We ran r²SCAN+SOC on Cu1 Ir2 Ta1 (space group No. 139) (-1.6% biaxial strain parallel to (001)) and found that its density of states N(E) averaged over approximately E_F ± 0.2 eV is 0.560 states/eV per atom, its ⟨v_F⟩ is 4.883 10⁵ m/s, its energy relative to the unstrained structure is 5.798 meV/atom and its avg. in-plane stress (+ = tension) is -4.179 GPa. When Al1 Fe1 Mn1 (space group No. 129) is calculated with optB88-vdW+SOC, the density of states N(E) averaged over approximately E_F ± 0.2 eV is 1.031 states/eV per atom, the largest atomic spin magnetic moment is 1.704 μB and the maximum absolute local orbital moment is 0.032 μB. We ran r²SCAN+rVV10 on Au2 Ba2 Ge4 Sb1 Sn1 (space group No. 38) and found that its density of states N(E) averaged over approximately E_F ± 0.2 eV is 0.283 states/eV per atom. When Mn3 Nb2 Si1 (space group No. 166) is calculated with DFT (LDA), the density of states N(E) averaged over approximately E_F ± 0.2 eV is 1.167 states/eV per atom, the spin polarization ratio near the Fermi energy is 46.47 % and the largest atomic spin magnetic moment is 0.920 μB. We ran WC on C1 N3 Nb1 W3 (space group No. 187) and found that its density of states N(E) averaged over approximately E_F ± 0.2 eV is 0.349 states/eV per atom. We ran WC on Mo1 Nb2 Rh1 (space group No. 225) and found that its density of states N(E) averaged over approximately E_F ± 0.2 eV is 1.091 states/eV per atom and its ⟨v_F⟩ is 3.417 10⁵ m/s. When Cr1 Ir3 Mn3 V1 (space group No. 187) (-2% uniaxial strain parallel to [112̄0]) is calculated with HISS (remark: doubtful: the cells may differ in a second way, such as a distortion that only some of them made, so their differences needn't come from the stated change), the density of states N(E) averaged over approximately E_F ± 0.2 eV is 0.377 states/eV per atom, the energy relative to the unstrained structure is -4.704 meV/atom and the uniaxial normal stress (compression negative) is -4.311 GPa. When Cu2 Mn1 Pt1 (space group No. 139) is calculated with DFT-PBEsol, the density of states N(E) averaged over approximately E_F ± 0.2 eV is 0.414 states/eV per atom, the ⟨v_F⟩ is 5.837 10⁵ m/s, the spin polarization ratio near the Fermi energy is -12.94 %, the polycrystalline shear modulus in the Voigt-Reuss-Hill approximation is 68.81 GPa, the Hill-averaged Young's modulus is 183.3 GPa and the elastic stiffness constant C11 is 237.6 GPa.